Calculated properties

Q: What does CCSD(T)//ωB97X-D3(BJ) give for the gas-phase dissociation GaMe(OSiMe3) → Ga(OSiMe3) + CH3 (remark: not checked against measurements)?
A: The bond dissociation energy D_0 is 0.75 eV.

Q: What does r²SCAN with HSE06 band edges give for Nb on Al's site in InAlP2 [P-4m2] (in the growth that favours it most, with chemical potentials relative to the elements of -1.45 eV for Nb and -0.74 eV for Al) (remark: the defect may not keep this charge in a larger cell; not checked against measurements)?
A: The charge-state -2 formation energy (EF at the VB maximum) is 7.51 eV.

Task: estimate the harmonic transition-state theory on RPBE//rev-vdW-DF2 result for H transfer to the surface (SiH₃N(CH₃)₂* → SiH₂N(CH₃)₂* + H*) on the Si-terminated (112) slab of tetragonal WSi₂ with a preadsorbed Br layer of 6.4 atoms nm⁻² (slab cell with a surface area of 1.24 nm²) (remark: the surface itself rearranges; the layer has a lower arrangement that the search missed; the layer rearranges into a higher form than its reference, and a lower one may exist; DFT didn't follow the whole path; may be too fast, as any rise to the separated fragments isn't counted; the reactant is unbound in this method, so this means little).
Answer: log10 of the forward rate constant in s⁻¹ at 200 °C -15.1, log10 of the forward rate constant in s⁻¹ at 300 °C -10.7 and log10 of the forward rate constant in s⁻¹ at 400 °C -7.6

Task: estimate the DD-PBE0 on HSE06 geometries result for a substitutional S dopant adjacent to interstitial N in Si (charge 0, spin 1/2, about Cs symmetry, nucleus: Si with 4 Si at 2.36 to 2.37 Å, 3.8 Å from the atom with the most spin, mean of 2 alike) (remark: the cell is far too small for this state; the isotropic part lacks core polarization).
Answer: ²⁹Si a_iso -21.3 MHz and axial component b of the ²⁹Si hyperfine tensor (A∥ = a + 2b) -0.92 MHz

Q: What does r²SCAN-D4/SMD//B3LYP-D4 give for H₃O⁺-assisted cleavage of the Sn–O bond by HF in water for the Sn(OH)₂F-OSn(OH)₃ cluster model of SnO₂ (via initial addition of the incoming ligand to the metal, 1 M etchant as a preformed complex, 3 added explicit waters) (remark: this method missed its lab check; includes the metal's uptake of water; the metal may hold too few waters; forms with a further bridge, which can be much lower, were left out)?
A: The relative Gibbs energy of the pre-reactive complex (25 °C, separated reactants as zero) is -139.0 kJ/mol.

Task: estimate the r2SCAN meta-GGA result for a Ca substitutional on Al adjacent to a F substitutional on O in alpha-Al₂O₃ (global-minimum configuration found for each charge state) (remark: not checked against measurements).
Answer: lowest eigenvalue of the elastic dipole tensor in charge state -2, with the Fermi level at the VBM (positive for lattice expansion) 9.1 eV, middle eigenvalue of the elastic dipole tensor, charge state -2, EF at the valence band maximum (positive for lattice expansion) 37.1 eV and largest principal elastic dipole component, q = -2, Fermi level referenced to and set at the VBM (positive sign for lattice dilation) 41.5 eV

Task: estimate the r2SCAN meta-GGA result for an O atom (bonded to 2 In and 1 Ga; 3.57 Å from the defect) at interstitial H (charge +1; as a hydroxyl; nearest metals Ga at 2.4 Å, Zn at 2.7 Å, In at 2.7 Å, Ga at 2.8 Å and In at 3.2 Å) in a-InGaZnO (In:Ga:Zn = 3:2:1) (remark: such values missed their lab check; a learned potential made the glass).
Answer: NQCC C_Q for ¹⁷O 5.42 MHz and ηQ 0.22

Task: estimate the harmonic transition-state theory on RPBE//rev-vdW-DF2 result for adsorbed SiH₃Cl → adsorbed SiH₂Cl + adsorbed H on Co/Si-terminated CoSi(100) bearing 3.2 Me-amd ligands per nm² (1.56 nm² cell, Me-amd: N,N'-dimethylacetamidinate) (remark: the layer has a lower arrangement that the search missed; the surface itself rearranges; the layer rearranges into a higher form than its reference, and a lower one may exist).
Answer: log10 of the unblocked reaction probability per gas-surface encounter at 300 °C (no blocking by the layer) -12.9

Q: What does r2SCAN meta-GGA give for a Ga dangling bond (backed by two As and one O) with Ge in place of the Ga near the interface of Al2O3 on Ga-terminated GaAs(001) (0.7 Å into GaAs from interface 1 (cation-terminated top (001) face of GaAs, in contact with Al₂O₃)) (remark: one site in one model; one charge is only metastable; the same calculation in HSE06 missed its lab check)?
A: The (+2/+1) charge transition level above the VBM of GaAs is -0.49 eV and the (+1/0) charge transition level above the VBM of GaAs is -0.16 eV.

Task: estimate the r²SCAN+rVV10 result for a single O atom adsorbed on Zn(0001).
Answer: shortest distance to an Zn atom at the most stable adsorption site 1.88 Å, adatom height at the lowest-energy site, relative to the outermost atom of the clean surface 1.15 Å, Bader charge at the preferred adsorption site -1.21 e, absolute value of the Hirshfeld-projected spin moment on the adatom, most stable site 0.00 μB and energy cost of moving from the fcc to the hcp hollow -0.223 eV

Q: What does DFT (PBEsol) give for the band of the bend of OH bonded to Hf and Si (one mode per cell) at the reacting site after the step O-HfBr3* + H2S → O-HfBr2(SH)* + HBr (earlier: HfBr4 binds at O-H and loses Br as HBr) on alpha-cristobalite SiO₂ (101) surface carrying 4.9 × 10¹⁴ single silanols/cm² (1.6 nm² per periodic cell) (remark: not checked against measurements; the product may have lower forms; rough, from few k-points)?
A: The IR band intensity per simulation cell (sum over both field directions parallel to the surface) is 120 km/mol.

Q: What does r²SCAN+rVV10 + harmonic transition-state theory on rescaled r²SCAN geometries and vibrations give for B diffusing interstitially in TiAlN₂ [I4₁/amd, #141] (via kick-out of N by B, along [001], the slowest diffusion direction) (remark: not checked against measurements; most of the impurity would be trapped at vacancies, so a measured diffusivity would be lower)?
A: The log10 of the diffusion coefficient in m²/s at 100 °C is -18.3, the log10 of the diffusion coefficient in m²/s at 400 °C is -12.7, the log10 of the diffusion coefficient in m²/s at 800 °C is -10.2, the Arrhenius activation energy Ea of diffusion at 400 °C is 0.92 eV and the log10 of the diffusion pre-exponential factor D0 (m²/s) at 400 °C is -5.9.